DFT results

TPSS predicts that hexagonal InHf2N (space group P63/mmc, No. 194) has a density of states within about 0.2 eV of the Fermi level of 0.359 states/eV per atom. TASK predicts that rhombohedral In3Te2 (space group R-3m, No. 166) (at 1 GPa) has a density of states within about 0.2 eV of the Fermi level of 0.279 states/eV per atom.